Calculated properties

Within r2SCAN meta-GGA, Ba in Im-3m (at 3 GPa) is found to have an electron-phonon coupling parameter of 0.377 and a conduction-electron mean free path at room temperature of 7.279 nm.